DFT results

reaction Rh(CH2CHCH2)(CO)2(g) + 3 (CH3)2NNH2(g) → Rh(s) + 3 CH3NCH2(g) + 3 HCN(g) + 2 CO(g) + 11/2 H2(g) by optB88-vdW//rev-vdW-DF2 (remark: this method missed its lab check, putting depositions too far uphill) -> reaction energy (electronic) 6.13 eV, free energy change of the reaction at 200 °C, 1 bar of each gas -1.86 eV, free energy change of the reaction at 300 °C, 1 bar of each gas -3.19 eV, free energy change of the reaction at 400 °C, 1 bar of each gas -4.53 eV
the reaction Ni(CO)4(g) + 2 SiH4(g) → NiSi2(s) + 4 CO(g) + 4 H2(g) by RPBE//rev-vdW-DF2 (remark: this method missed its lab check, putting depositions too far uphill) -> reaction energy (electronic) 1.70 eV, free energy change of the reaction at 200 °C, 1 bar of each gas -1.50 eV, free energy change of the reaction at 300 °C, 1 bar of each gas -2.10 eV, free energy change of the reaction at 400 °C, 1 bar of each gas -2.70 eV
reaction MoCp(CO)2(NO)(g) + 3/2 N2H4(g) → Mo(s) + 4 HCN(g) + 3 CO(g) + 7/2 H2(g) by optB88-vdW//rev-vdW-DF2 (remark: this method missed its lab check, putting depositions too far uphill) -> reaction energy (electronic) 6.04 eV, free energy change of the reaction at 200 °C, 1 bar of each gas -0.68 eV, free energy change of the reaction at 300 °C, 1 bar of each gas -1.83 eV, free energy change of the reaction at 400 °C, 1 bar of each gas -2.99 eV
reaction Ir(EtCp)(cod)(g) + 81/2 O3(g) → Ir(s) + 15 CO2(g) + 81/2 O2(g) + 21/2 H2O(g), cod: 1,5-cyclooctadiene by optB88-vdW//rev-vdW-DF2 (remark: this method missed its lab check, putting depositions too far uphill) -> reaction energy (electronic) -139.12 eV, free energy change of the reaction at 200 °C, 1 bar of each gas -155.71 eV, free energy change of the reaction at 300 °C, 1 bar of each gas -159.31 eV, free energy change of the reaction at 400 °C, 1 bar of each gas -162.82 eV
reaction Ru(acac)2(CO)2(g) + 3 N2H4(g) → Ru(s) + 6 HCN(g) + 6 CO(g) + 10 H2(g), acac: acetylacetonate by rev-vdW-DF2 (remark: this method missed its lab check, putting depositions too far uphill) -> reaction energy (electronic) 15.67 eV, free energy change of the reaction at 200 °C, 1 bar of each gas 0.49 eV, free energy change of the reaction at 300 °C, 1 bar of each gas -2.05 eV, free energy change of the reaction at 400 °C, 1 bar of each gas -4.61 eV
reaction Co(iPr-dad)2(g) + 2 SiH4(g) → CoSi2(s) + 2 CH3CN(g) + 6 C2H2(g) + 8 H2(g) + 2 NH3(g), iPr-dad: 1,4-diisopropyl-1,4-diazabutadiene by r2SCAN+rVV10//rev-vdW-DF2 (remark: this method missed its lab check, putting depositions too far uphill) -> reaction energy (electronic) 17.64 eV, free energy change of the reaction at 200 °C, 1 bar of each gas 5.35 eV, free energy change of the reaction at 300 °C, 1 bar of each gas 3.16 eV, free energy change of the reaction at 400 °C, 1 bar of each gas 0.95 eV
reaction 7/2 [AlH(CH3)2]2(g) + 1/3 [CuI]3(g) → CuAl2(s) + 4 Al(CH3)3(g) + Al(CH3)2I(g) + 7/2 H2(g) by r2SCAN+rVV10//rev-vdW-DF2 (remark: this method missed its lab check, putting depositions too far uphill) -> reaction energy (electronic) 1.00 eV, free energy change of the reaction at 200 °C, 1 bar of each gas -2.38 eV, free energy change of the reaction at 300 °C, 1 bar of each gas -3.02 eV, free energy change of the reaction at 400 °C, 1 bar of each gas -3.67 eV
reaction 6 Al(C2H5)3(g) + 1/2 [ScI3]2(g) → Al3Sc(s) + 3 Al(C2H5)2I(g) + 12 C2H4(g) + 6 H2(g) by rev-vdW-DF2 (remark: this method missed its lab check, putting depositions too far uphill) -> reaction energy (electronic) 10.35 eV, free energy change of the reaction at 200 °C, 1 bar of each gas -0.22 eV, free energy change of the reaction at 300 °C, 1 bar of each gas -2.07 eV, free energy change of the reaction at 400 °C, 1 bar of each gas -3.91 eV